Computed values

Crystal	Symmetry	Case	Functional	Remark	Result
(101)-oriented Sc12Ni5Al surface	Immm	no spin	DFT (r2SCAN)	-	γ_surf 1.4 J/m^2
copper barium tin selenide	Ama2	-	DFT (PBEsol)	-	ΔE_f -0.7 eV atom⁻¹
La9Ni5O19	Fmm2	-	DFT (r2SCAN)	-	bulk modulus K 133 GPa
Zn3SeS2	Cmc21	(110) surface	HSE06, as a correction to r2SCAN+rVV10	-	HSE06 ionization potential of the most stable surface 6.55 eV; EA (HSE06) 3.40 eV
Sr2CdWO6	P21/c	-	G0W0 with spin-orbit coupling	-	theoretical energy gap 5.0 eV
Ti2TaMo2	R-3m	-	DFT (r2SCAN)	the magnetic order is undecided	max. atomic moment 0.10 Bohr magnetons; spontaneous magnetization 0.04 T; absolute DOS spin polarization at E_F 3 %; magnetic energy difference ΔE = E_other − E_FM (lowest-energy other order) 0.0 meV per magnetic atom
CuHg2BSe4	I-4	-	r2SCAN+rVV10	-	ΔE_f -0.2 eV atom⁻¹
ZrFeAl	Amm2	-	DFT (r2SCAN)	-	rigidity modulus 79 GPa; Young's modulus (Y) 195 GPa